Computed values

According to DFT-r2SCAN, Ta2NiSi2 (P4/mbm) has a crystallographic density Dx of 11.17 g/cm^3, an average nearest-neighbor distance of 2.414 angstrom, a unit cell dimension a of 6.150 angstrom, a length of lattice vector c of 3.747 angstrom and an average of the 4 shortest interatomic distances from the Ni site of 2.401 angstrom. According to r2SCAN+rVV10, Ru4PtNi (P3m1) has an atomic volume of 13 Å3/atom. According to mBEEF, CS2 (P4_2/mnm) ((001) in-plane biaxial strain of +0.75%) (remark: doubtful) has a hole conductivity effective mass (directional harmonic mean) of 1.330 m_e. At the HSE06+D3 level, fcc Ar (pressurized to 4 GPa) shows a unit cell dimension a of 4.774 angstrom, a crystallographic density Dx of 2.438 g/cm^3, an average nearest-neighbor distance of 3.376 angstrom, a shortest bond length from Ar to its first coordination sphere of 3.376 angstrom, a distance from Ar to its farthest first-shell neighbor of 3.376 angstrom and a volumetric strain of -36.22 %. Experiment gives Ar (fcc, Fm-3m) at ambient pressure a = 5.311 Å (40 K). Experiment gives Ar (solid, Fm-3m) at ambient pressure a density of 1.77 g/cm³ (solid).